Within vdW-DF-C09, ZrIrCuIn (F-43m) is found to have a C44 of 78.42 GPa, a polycrystalline Poisson's ratio ν (Hill average) of 0.380, an aggregate compressional wave velocity V_P of 4.518 km/s, a transverse sound velocity v_t of the polycrystalline aggregate of 1.988 km/s and a Debye characteristic temperature from elastic data of 261.1 K.
Within MACE-MPA-0 (machine-learned potential), TaNb2Si2 (P4/mbm) is found to have a C44 of 160.6 GPa, a polycrystalline Poisson's ratio ν (Hill average) of 0.264, an aggregate compressional wave velocity V_P of 6.690 km/s, a transverse sound velocity v_t of the polycrystalline aggregate of 3.787 km/s and a Debye characteristic temperature from elastic data of 501.1 K.
Within MACE-MPA-0 (machine-learned potential), HfCo2Al (P4/mmm) is found to have a C44 of 95.79 GPa, a polycrystalline Poisson's ratio ν (Hill average) of 0.301, an aggregate compressional wave velocity V_P of 5.343 km/s, a transverse sound velocity v_t of the polycrystalline aggregate of 2.849 km/s and a Debye characteristic temperature from elastic data of 397.0 K.
AgCdAsS4 (I-4) was studied in PET-OMat-S+D3(BJ) (machine-learned potential), where its C44 equals 14.21 GPa, its polycrystalline Poisson's ratio ν (Hill average) equals 0.360, its aggregate compressional wave velocity V_P equals 3.103 km/s, its transverse sound velocity v_t of the polycrystalline aggregate equals 1.453 km/s and its Debye characteristic temperature from elastic data equals 167.8 K.
Within PET-OMat-S (machine-learned potential), WMo2Ni2 (I4mm) is found to have a C44 of 81.80 GPa, a polycrystalline Poisson's ratio ν (Hill average) of 0.332, an aggregate compressional wave velocity V_P of 5.477 km/s, a transverse sound velocity v_t of the polycrystalline aggregate of 2.746 km/s and a Debye characteristic temperature from elastic data of 381.9 K.
BeCdGe2P4 (I-4) was studied in PET-OMAD-S (machine-learned potential), where its C44 equals 55.20 GPa, its polycrystalline Poisson's ratio ν (Hill average) equals 0.271, its aggregate compressional wave velocity V_P equals 5.749 km/s, its transverse sound velocity v_t of the polycrystalline aggregate equals 3.224 km/s and its Debye characteristic temperature from elastic data equals 396.3 K.
Mg3Be4STe6 (R3m) was studied in MACE-MPA-0 (machine-learned potential), where its C44 equals 17.29 GPa, its polycrystalline Poisson's ratio ν (Hill average) equals 0.312, its aggregate compressional wave velocity V_P equals 4.534 km/s, its transverse sound velocity v_t of the polycrystalline aggregate equals 2.368 km/s and its Debye characteristic temperature from elastic data equals 265.9 K.
Within r2SCAN meta-GGA, Ga6As5Sb (P3m1) (in the Al6As5Sb lattice) is found to have a C44 of 38.94 GPa, a polycrystalline Poisson's ratio ν (Hill average) of 0.228, an aggregate compressional wave velocity V_P of 4.794 km/s, a transverse sound velocity v_t of the polycrystalline aggregate of 2.844 km/s and a Debye characteristic temperature from elastic data of 325.5 K.
Within SevenNet-l3i5 (machine-learned potential), Rb2Sn2SbBi (P3m1) is found to have a C44 of 5.56 GPa, a polycrystalline Poisson's ratio ν (Hill average) of 0.292, an aggregate compressional wave velocity V_P of 1.983 km/s, a transverse sound velocity v_t of the polycrystalline aggregate of 1.074 km/s and a Debye characteristic temperature from elastic data of 102.6 K.
Within MACE-MPA-0 (machine-learned potential), MgHg4S3Se2 (R3m) is found to have a C44 of 12.12 GPa, a polycrystalline Poisson's ratio ν (Hill average) of 0.359, an aggregate compressional wave velocity V_P of 3.151 km/s, a transverse sound velocity v_t of the polycrystalline aggregate of 1.479 km/s and a Debye characteristic temperature from elastic data of 163.7 K.
Within GFN1-xTB (tight binding), Ga2Al2P3Sb (R3m) is found to have a C44 of 27.17 GPa, a polycrystalline Poisson's ratio ν (Hill average) of 0.322, a Vickers hardness (empirical model) of 4.199 GPa, an aggregate compressional wave velocity V_P of 5.361 km/s, a transverse sound velocity v_t of the polycrystalline aggregate of 2.747 km/s and a Debye characteristic temperature from elastic data of 322.2 K.
Within DFT (PBEsol), CaMgSb2 (I4/mmm) is found to have a C44 of 25.40 GPa, a polycrystalline Poisson's ratio ν (Hill average) of 0.209, an aggregate compressional wave velocity V_P of 4.064 km/s, a transverse sound velocity v_t of the polycrystalline aggregate of 2.464 km/s and a Debye characteristic temperature from elastic data of 271.3 K.
Within PET-OMAD-S (machine-learned potential), Al5PAs4 (R-3m) is found to have a C44 of 58.43 GPa, a polycrystalline Poisson's ratio ν (Hill average) of 0.325, an aggregate compressional wave velocity V_P of 5.723 km/s, a transverse sound velocity v_t of the polycrystalline aggregate of 2.917 km/s and a Debye characteristic temperature from elastic data of 374.2 K.
InGa2Al3As6 (R3) was studied in GFN1-xTB (tight binding), where its C44 equals 18.78 GPa, its polycrystalline Poisson's ratio ν (Hill average) equals 0.327, its Vickers hardness (empirical model) equals 3.639 GPa, its aggregate compressional wave velocity V_P equals 4.445 km/s, its transverse sound velocity v_t of the polycrystalline aggregate equals 2.255 km/s and its Debye characteristic temperature from elastic data equals 264.9 K.
Within MACE-MPA-0 (machine-learned potential), ScIrCo2 (P4/mmm) is found to have a C44 of 86.86 GPa, a polycrystalline Poisson's ratio ν (Hill average) of 0.349, an aggregate compressional wave velocity V_P of 4.587 km/s, a transverse sound velocity v_t of the polycrystalline aggregate of 2.212 km/s and a Debye characteristic temperature from elastic data of 308.7 K.
Within PET-MAD-S 1.6 (machine-learned potential), In5GaAlAs7 (R3m) is found to have a C44 of 42.69 GPa, a polycrystalline Poisson's ratio ν (Hill average) of 0.313, an aggregate compressional wave velocity V_P of 4.040 km/s, a transverse sound velocity v_t of the polycrystalline aggregate of 2.107 km/s and a Debye characteristic temperature from elastic data of 251.6 K.
Within SevenNet-l3i5 (machine-learned potential), KAgGaBO4 (I-4) is found to have a C44 of 50.32 GPa, a polycrystalline Poisson's ratio ν (Hill average) of 0.366, an aggregate compressional wave velocity V_P of 5.665 km/s, a transverse sound velocity v_t of the polycrystalline aggregate of 2.603 km/s and a Debye characteristic temperature from elastic data of 377.6 K.
Sc5PdSn4 (P4/mmm) was studied in PET-OMAD-S (machine-learned potential), where its C44 equals 36.24 GPa, its polycrystalline Poisson's ratio ν (Hill average) equals 0.330, its aggregate compressional wave velocity V_P equals 4.202 km/s, its transverse sound velocity v_t of the polycrystalline aggregate equals 2.116 km/s and its Debye characteristic temperature from elastic data equals 256.2 K.
Co9InSn2 (P-3m1) was studied in MACE-MPA-0 (machine-learned potential), where its C44 equals 36.22 GPa, its polycrystalline Poisson's ratio ν (Hill average) equals 0.392, its aggregate compressional wave velocity V_P equals 4.952 km/s, its transverse sound velocity v_t of the polycrystalline aggregate equals 2.087 km/s and its Debye characteristic temperature from elastic data equals 298.3 K.
Within DFT (PBEsol), GaAl4BSb6 (P3m1) is found to have a C44 of 27.37 GPa, a polycrystalline Poisson's ratio ν (Hill average) of 0.274, a Vickers hardness (empirical model) of 4.583 GPa, an aggregate compressional wave velocity V_P of 4.578 km/s, a transverse sound velocity v_t of the polycrystalline aggregate of 2.554 km/s and a Debye characteristic temperature from elastic data of 281.0 K.
Within r2SCAN meta-GGA, Ga2AlAs2Sb (P3m1) is found to have a C44 of 32.23 GPa, a polycrystalline Poisson's ratio ν (Hill average) of 0.249, a Vickers hardness (empirical model) of 5.795 GPa, an aggregate compressional wave velocity V_P of 4.860 km/s, a transverse sound velocity v_t of the polycrystalline aggregate of 2.808 km/s and a Debye characteristic temperature from elastic data of 317.8 K.
Within DFT (PBEsol), Ti2Nb2WRu3 (P4mm) is found to have a C44 of 64.19 GPa, a polycrystalline Poisson's ratio ν (Hill average) of 0.345, an aggregate compressional wave velocity V_P of 5.726 km/s, a transverse sound velocity v_t of the polycrystalline aggregate of 2.782 km/s and a Debye characteristic temperature from elastic data of 376.2 K.
Within PET-OMAD-S (machine-learned potential), In5AlP4Sb2 (P3m1) (in the In5AlAs4Sb2 lattice) is found to have a C44 of 22.05 GPa, a polycrystalline Poisson's ratio ν (Hill average) of 0.250, an aggregate compressional wave velocity V_P of 3.950 km/s, a transverse sound velocity v_t of the polycrystalline aggregate of 2.281 km/s and a Debye characteristic temperature from elastic data of 244.4 K.
ScS4 (P4/mcc) was studied in DFT (PBEsol), where its C44 equals 24.99 GPa, its polycrystalline Poisson's ratio ν (Hill average) equals 0.212, its aggregate compressional wave velocity V_P equals 5.860 km/s, its transverse sound velocity v_t of the polycrystalline aggregate equals 3.543 km/s and its Debye characteristic temperature from elastic data equals 435.3 K.
Sc4RuCo (I422) (under 4 GPa pressure) was studied in PET-OMat-S (machine-learned potential), where its C44 equals 12.67 GPa, its polycrystalline Poisson's ratio ν (Hill average) equals 0.390, its aggregate compressional wave velocity V_P equals 5.090 km/s, its transverse sound velocity v_t of the polycrystalline aggregate equals 2.158 km/s and its Debye characteristic temperature from elastic data equals 274.2 K.
Within PET-OMat-S (machine-learned potential), Gd2PdAl4Si2 (I4/mmm) is found to have a C44 of 50.98 GPa, a polycrystalline Poisson's ratio ν (Hill average) of 0.261, an aggregate compressional wave velocity V_P of 5.341 km/s, a transverse sound velocity v_t of the polycrystalline aggregate of 3.038 km/s and a Debye characteristic temperature from elastic data of 375.3 K.
Within PET-OMat-S (machine-learned potential), MgRePd6 (I4mm) is found to have a C44 of 84.15 GPa, a polycrystalline Poisson's ratio ν (Hill average) of 0.315, an aggregate compressional wave velocity V_P of 4.622 km/s, a transverse sound velocity v_t of the polycrystalline aggregate of 2.403 km/s and a Debye characteristic temperature from elastic data of 322.3 K.
V7Ag (I4/mmm) was studied in PET-OMAD-S (machine-learned potential), where its C44 equals 23.76 GPa, its polycrystalline Poisson's ratio ν (Hill average) equals 0.402, its aggregate compressional wave velocity V_P equals 5.511 km/s, its transverse sound velocity v_t of the polycrystalline aggregate equals 2.236 km/s and its Debye characteristic temperature from elastic data equals 317.5 K.
In4GaP4Bi (R3m) was studied in SevenNet-0 (machine-learned potential), where its C44 equals 16.75 GPa, its polycrystalline Poisson's ratio ν (Hill average) equals 0.310, its aggregate compressional wave velocity V_P equals 3.893 km/s, its transverse sound velocity v_t of the polycrystalline aggregate equals 2.042 km/s and its Debye characteristic temperature from elastic data equals 224.7 K.
Within SevenNet-0 (machine-learned potential), NdCuPb (P63/mmc) (remark: not the ground state) is found to have a C44 of 20.04 GPa, a polycrystalline Poisson's ratio ν (Hill average) of 0.367, an aggregate compressional wave velocity V_P of 3.034 km/s, a transverse sound velocity v_t of the polycrystalline aggregate of 1.389 km/s and a Debye characteristic temperature from elastic data of 160.1 K.
Within PET-OMat-S (machine-learned potential), K2CdCl2Br2 (I4/mmm) is found to have a C44 of 4.63 GPa, a polycrystalline Poisson's ratio ν (Hill average) of 0.327, an aggregate compressional wave velocity V_P of 3.017 km/s, a transverse sound velocity v_t of the polycrystalline aggregate of 1.529 km/s and a Debye characteristic temperature from elastic data of 158.7 K.
Within GFN1-xTB (tight binding), GeSi3 (P-4m2) is found to have a C44 of 52.39 GPa, a polycrystalline Poisson's ratio ν (Hill average) of 0.274, a Vickers hardness (empirical model) of 6.503 GPa, an aggregate compressional wave velocity V_P of 6.925 km/s, a transverse sound velocity v_t of the polycrystalline aggregate of 3.862 km/s and a Debye characteristic temperature from elastic data of 453.1 K.